Formula  Space group  System  Method  Remark  Result
15R-zinc sulphide  -  electrons  r2SCAN with spin–orbit coupling  -  thermoelectric power at 900 K and a carrier density of 1e+19 cm⁻³ -241 μV/K; thermoelectric power at 900 K and a carrier density of 1e+20 cm⁻³ -87 μV/K
wurtz-kesterite copper zinc silicon sulfide  -  -  DFT (r2SCAN)  signs depend on the cell's orientation  linear electro-optic coefficient r11 1.38 pm/V; linear electro-optic coefficient r23 1.21 pm/V; linear electro-optic coefficient r42 1.02 pm/V; linear electro-optic coefficient r13 -0.79 pm/V; linear electro-optic coefficient r51 -0.77 pm/V; linear electro-optic coefficient r21 -0.51 pm/V
beta-HgS  F-43m  -  r2SCAN+rVV10  -  frequency of the most intense Raman mode 166 cm^-1
KNaEuTaO5  No. 129  calculated at 300 K  DFT (r2SCAN)  -  phonon thermal conductivity 3.1 W m-1 K-1; lattice thermal conductivity without isotope scattering 3.1 W m-1 K-1; phonon thermal conductivity for a grain size of 100 nm 2.2 W m-1 K-1; lattice thermal diffusivity αL 1.4 mm²/s; CV 2.28 MJ/(m³ K); heat-capacity-weighted relative anharmonic linewidth (% of phonon frequency) 3.6
Bi2AsS2  C2/m  -  r2SCAN+rVV10  -  gravimetric heat capacity at constant volume (298 K) 0.212 J/g·K
ordered AgAlTe0.5S1.5  No. 5  -  DFT (r2SCAN)  -  cell volume per atom 23 Å3/atom
Cs2PSe5  No. 2  holes  r2SCAN with spin–orbit coupling  -  thermoelectric power at 900 K and a carrier density of 1e+18 cm⁻³ 739 μV/K; thermoelectric power at 900 K and a carrier density of 1e+19 cm⁻³ 542 μV/K; thermoelectric power at 900 K and a carrier density of 1e+20 cm⁻³ 344 μV/K; thermoelectric power at 900 K and a carrier density of 1e+21 cm⁻³ 152 μV/K
hafnium tungstate  No. 198  -  DFT (r2SCAN)  -  maximum longitudinal piezoelectric stress coefficient 0.19 C m⁻²; maximum longitudinal piezoelectric coefficient d33* 3.2 pC/N; maximum shear piezoelectric charge constant 5.6 pC/N; unsigned hydrostatic piezo coefficient dh 0.0 pC/N; highest longitudinal piezoelectric coefficient g 35.1 mV m/N; maximum k_t² 0.3 %